As₄Na₆NiW (I222, #23) / r2SCAN+rVV10 / modulus of rigidity (G) 19 GPa / Young modulus 48 GPa
GeLu₂Mg₃O₁₂Ti₂ (I4₁/acd, #142) / r²SCAN / net magnetic moment μ 0.00 μB per atom
CdS (P6₃/mmc, #194) / r2SCAN+D4 with the gap of HSE06 / min. wavelength for anomalous dispersion (negative β_2) in a waveguide 786 nm
As₄B₃₀PSi₄ (P1̄, #2) / HSE / calculated E_g (direct) 3.48 eV